| formula | space group | case | functional | remark | result | experiment |
|---|---|---|---|---|---|---|
| Hf2Au | I4/mmm | - | PBEsol | - | unit cell dimension a 3.214 Å; lattice constant c 11.56 Å; crystal density 15.40 g/cm³; mean NN distance 2.945 Å; shortest Au–neighbor distance in the first coordination shell 2.945 Å; longest Au–neighbour distance in the first coordination sphere 3.214 Å | a = 3.231, c = 11.606 Å (C11b) |
| Ag3Cu3Sn2 | Pmm2 | +1.5% biaxial strain in the (100) plane | PBEsol | doubtful | E_strain 3.483 meV atom⁻¹ | - |
| Pb3ZrTi2O9 | Pm | - | PBEsol | doubtful | electron band mass 0.95 mₑ | - |
| Hf3SnO8 | Pmm2 | - | PBE | doubtful | mh* (harmonic average over directions) 1.450 mₑ | - |
| PdCoSi4 | R-3m | at 16 GPa | PBE | - | computed band gap 0.00 eV | - |
| Sr2TiSnO6 | P4/mmm | - | PET-OMAD-S (machine-learned potential) | - | atomic volume 12.6 Å3/atom | - |
| Y2FeAlO6 | Fm-3m | at 20 GPa | r2SCAN+rVV10 | - | net spin moment 0.10 μ_B/atom | - |
| GeSc2Se2Te2 | I-4m2 | +0.75% uniaxial strain along [100] | r2SCAN | - | lattice constant c 11.57 Å; crystal density 5.105 g/cm³; mean NN distance 2.796 Å; shortest Se–neighbor distance in the first coordination shell 2.740 Å; longest Se–neighbour distance in the first coordination sphere 2.861 Å; mean transverse strain ε_trans -0.096 % | - |
| Sr2PbSnO6 | P4/mmm | - | PBE | doubtful: it includes the strain energy of another functional's geometry | ΔEf -1.86 eV atom⁻¹ | - |
| Ga5Al2N7 | R-3m | - | PET-MAD-S 1.6 (machine-learned potential) | - | Hill shear modulus 162.2 GPa; Young's modulus E in the Hill approximation 401.4 GPa; elastic stiffness coefficient c11 525.8 GPa; elastic stiffness coefficient c12 145.3 GPa; elastic stiffness coefficient c13 91.90 GPa; elastic stiffness coefficient c33 578.0 GPa | - |
| GeSi2O6 | C222 | uniaxial strain ∥ [001]: +2% | rigid-ion Morse (force field) | - | atomic volume 14.9 Å3/atom | - |
| ordered PdPt3Ge0.5Si3.5 | Pm | - | PBEsol | - | DOS near EF (about ±0.4 eV) 0.261 states/eV per atom | - |
| HfZr3CN3 | R3m | biaxially strained by +1.2% in the (0001) plane | PET-MAD-S 1.6 (machine-learned potential) | - | E_strain 4.395 meV atom⁻¹; mean in-plane stress σ∥ (positive = tensile) 4.729 GPa | - |
| cesium lead triiodide | Pm-3m | cell parameters taken from RbPbI3 | HSE06@PBE | - | computed direct gap Eg,dir 1.547 eV | - |
| InGa2As2Sb | P3m1 | biaxially strained by +1.5% in the (0001) plane | MACE-MPA-0 (machine-learned potential) | - | E_strain 4.011 meV atom⁻¹; mean in-plane stress σ∥ (positive = tensile) 1.513 GPa | - |
| ordered ZrW0.5Mo0.5S4 | P3m1 | uniaxial strain ∥ [1-100]: +0.75% | GFN1-xTB (tight binding) | doubtful: it relaxed to a cell whose proportions differ from the given one's by over 8% | atomic volume 19.3 Å3/atom | - |
| VMn3O8 | Pmmm | - | PBE | - | atomic volume 9.6 Å3/atom | - |
| CsKNiF6 | F-43m | - | SCAN | - | atomic volume 16.6 Å3/atom | - |
| InAlO3 | I4/mcm | - | PBE | - | lowest zone-center optical phonon frequency (negative if imaginary) -262.6 1/cm | - |
| Zn6S2Se3Te | Cm | uniaxial strain ∥ [010]: -3.6% | PET-OMat-S (machine-learned potential) | - | atomic volume 22.9 Å3/atom | - |
| B4PSb3 | Cm | - | PBEsol | - | ΔEf 0.27 eV atom⁻¹ | - |
| In7As3PSb3 | P1 | - | PET-OMat-S+D3(BJ) (machine-learned potential) | - | Hill shear modulus 22.85 GPa; Young's modulus E in the Hill approximation 59.30 GPa; Poisson's ratio (Voigt–Reuss–Hill average) 0.298; empirically predicted hardness HV 3.450 GPa; longitudinal acoustic velocity (polycrystalline average) 3.797 km/s; transverse wave speed cT in a polycrystalline solid 2.038 km/s | - |
| ordered Ga0.75Al0.25P0.75As0.25 | Cm | - | GFN1-xTB (tight binding) | - | atomic volume 22.4 Å3/atom | - |
| YSc2In2N5 | Cm | biaxially strained by +2% in the (001) plane | PBEsol | - | longest Y–neighbour distance in the first coordination sphere 2.415 Å; strain component in the direction normal to (001) -1.446 % | - |